Calculated properties

Compound & Symmetry & Case & Functional & Remark & Formation energy for EF in the middle of the band gap [eV] & Most stable charge state with the Fermi level at midgap [e] \\
\hline
ordered In0.25Al0.75P & P-43m & lead-for-indium substitution (PbIn), an ordered alloy, with the pure elements as reservoirs & r2SCAN with HSE06 band edges & not checked against measurements & 1.44 & 1 \\